1. a Si dangling bond (backed by two O and one Si) near the interface of SiO2 on Si(111), 1.4 Å into the amorphous SiO2 from interface 1, total charge 0, reaction: Si• + HCl → Si-Cl + H: HISS (remark: one path at one site in one model; the released atom ends up bonded, not free; an end point may not be fully relaxed; not checked against measurements) final-state energy relative to the isolated neutral dangling bond and gas-phase HCl -0.80 eV